| compound | space group | case | method | remark | result | experimental value |
|---|---|---|---|---|---|---|
| Ag2SnTe2S | Cmc2_1 | (100) facet | r²SCAN | - | ionisation energy 5.13 eV | - |
| Mg3P2 | P-3m1 | - | r²SCAN+rVV10 | - | enthalpy of formation -0.78 eV/atom | Mg3P2 (cubic, Ia-3): formation enthalpy = -0.966 eV/atom |
| Ti3N2 | Immm | (011) surface | r²SCAN+rVV10 | - | work function φ 3.61 eV | - |
| cubic SrSnO3 | Pm-3m | (211) facet | r²SCAN+rVV10 | - | surface energy γ 1.68 J m-2 | - |
| Y4C | P-3m1 | - | r²SCAN | - | enthalpy of formation -0.17 eV/atom | - |
| C6H5O4N2F | P2_1/c | - | r²SCAN+rVV10 | - | enthalpy of formation -0.63 eV/atom | - |
| YbCl2 | Pbca | - | DD-RSH-CAM with spin-orbit coupling | - | theoretical band gap Eg 6.83 eV | - |
| antiperovskite Ca3GeN | - | (100) facet | RPBE | on the CaGe side of (100), next to Ca and Ge, at a higher saddle than the lowest, with the bond at 1.84 Å | N2 dissociation TS energy (RPBE) 1.434 eV | - |